Computed values

HSE06 gives Cd incorporated on the Ga sublattice ($\mathrm{Cd_{Ga}}$) in Ga2 N1 Sc6 (space group Fm$\bar{3}$m, no. 225) (1/8 substitution) a substitutional energy of 0.59 eV.

SevenNet-l3i5 (machine-learned potential) predicts that Ti3VO6 (space group R3) has a cell volume per atom of 10.6 Å³/atom.